Simulation summary

Ta2Hf6BaSb4S24 (C2/m) | r²SCAN | mean atomic volume: 29.0 Å^3/atom
V10BaO17 (C2/c) | r2SCAN+U | shear modulus G: 90 GPa | Young modulus: 230 GPa
Pt2MgSr2 (Immm) | r²SCAN | magnetic moment per atom: 0.00 Bohr magnetons per atom
MgScInS4 (P4122), (210) surface | r2SCAN+rVV10 | surface energy per unit area: 0.74 J/m^2
Cs2WO3F4 (P1) | derived from HSE06, and from the study of self-trapping (r2SCAN+rVV10, with the carrier's self-interaction removed), with any spin-orbit correction | calculated bandgap with any SOC correction, minus the depth of the hole polaron level: 1.94 eV
ordered Cd0.5Zn0.5S (Pna21) | r²SCAN | shear modulus G: 24 GPa | Young modulus: 66 GPa
spinel CdY2Se4, neutral V_Se | r2SCAN+rVV10 | total magnetic moment change ΔM upon vacancy formation: 0.00 μB
orthorhombic Cr2B, (013)-oriented surface | r²SCAN | surface energy per unit area: 3.14 J/m^2
HfTiC (F-43m) | r²SCAN | shear modulus G: 80.1 GPa | Young modulus: 203 GPa
Mo16Ga5Al7B16 (Cmm2), (001) surface, slab: large | the study of adsorption in BEEF-vdW (on RPBE's structures) | BEEF-vdW ensemble standard deviation of the CO adsorption energy: 0.15 eV
RuMg3I8 (P-3m1) | HSE06+D3 | E_f: -0.96 eV/atom
PrC12Br2 (Imma) | r2SCAN+rVV10 | calculated density: 3.34 g/cm^3 | energy relative to competing phases: 50 meV/atom | density of states at the Fermi level: 0.13 per eV per atom